Computed values

PbSnTe₂ [#160], substitutional vanadium impurity at the tin site, under the most favorable growth conditions for the defect by r2SCAN+rVV10 with HSE06 band edges → defect formation energy with E_F halfway between the VBM and CBM 0.41 eV
RhAs₂ [#14], point defect Se_As, crystallographic site 4e at (0.34, 0.63, 0.13), synthesis conditions most favoring the defect by r2SCAN with HSE06 band edges (remark: further charges may be stable) → defect formation energy with E_F halfway between the VBM and CBM 0.41 eV